Computed values

* Zn₂P₃Cl in C2/c: r2SCAN+rVV10 ρ_calc 3.77 g/cm^3, signed distance to the hull of all other phases (positive above) 31 meV per atom, E_coh 3.11 eV/atom
* Mg₃NF₃ in Pm3̄m: r²SCAN ρ_calc 3.21 g/cm^3, E_coh 4.61 eV/atom; vs experiment: density 3.18 g/cm³ (cubic, X-ray density, powder X-ray diffraction)
* MgTi₄InC₂ in P6̄m2: r²SCAN ρ_calc 4.81 g/cm^3, signed distance to the hull of all other phases (positive above) 16 meV per atom, Fermi-level density of states 0.48 per eV per atom
* rock-salt potassium bromide: r2SCAN+rVV10 ρ_calc 2.83 g/cm^3, signed distance to the hull of all other phases (positive above) -303 meV per atom, E_coh 3.18 eV/atom; vs experiment: density 2.7 g/cm³ (298 K), cohesive energy 142 kcal/mol (six-coordinate structure)
* ZrTe in P-6m2: r²SCAN ρ_calc 7.49 g/cm^3, signed distance to the hull of all other phases (positive above) -38 meV per atom, E_coh 5.02 eV/atom, Fermi-level density of states 0.12 per eV per atom
* PtAlGe in F4̄3m: GGA-PBEsol ρ_calc 9.44 g/cm^3, Fermi-level density of states 0.34 per eV per atom
* V₂Pd in Fmmm: r²SCAN ρ_calc 8.39 g/cm^3, signed distance to the hull of all other phases (positive above) 42 meV per atom, E_coh 4.64 eV/atom, Fermi-level density of states 0.97 per eV per atom
* CaGeSe2 in R-3m: r²SCAN ρ_calc 4.57 g/cm^3, signed distance to the hull of all other phases (positive above) 119 meV per atom, E_coh 3.92 eV/atom
* Ba₃CuZnSb₃ in R3: r²SCAN ρ_calc 5.54 g/cm^3, signed distance to the hull of all other phases (positive above) 37 meV per atom, E_coh 3.34 eV/atom
* CaPt₃O₄ in Pm3̄n: r²SCAN ρ_calc 11.71 g/cm^3, signed distance to the hull of all other phases (positive above) 27 meV per atom, E_coh 5.05 eV/atom, Fermi-level density of states 0.13 per eV per atom
* ZrCu₂Zn in Fm3̄m: r²SCAN ρ_calc 8.06 g/cm^3, signed distance to the hull of all other phases (positive above) -19 meV per atom, E_coh 3.99 eV/atom, Fermi-level density of states 0.31 per eV per atom
* Ac2CoInO6 in R-3: r2SCAN+U ρ_calc 9.26 g/cm^3
* NaAl(CO₃)₂ in R3̄: r²SCAN ρ_calc 2.92 g/cm^3, signed distance to the hull of all other phases (positive above) -77 meV per atom, E_coh 5.76 eV/atom
* LaCd₂SbO₆ in P4₂/n: r²SCAN ρ_calc 7.21 g/cm^3, E_coh 4.64 eV/atom
* Cs₂CaGeBr₆ in Fm3̄m: r2SCAN+rVV10 ρ_calc 4.07 g/cm^3, signed distance to the hull of all other phases (positive above) 27 meV per atom, E_coh 3.39 eV/atom
* RaBaCu₄As₄ in C2/m: r²SCAN ρ_calc 7.11 g/cm^3, signed distance to the hull of all other phases (positive above) 7 meV per atom, E_coh 3.63 eV/atom, Fermi-level density of states 0.50 per eV per atom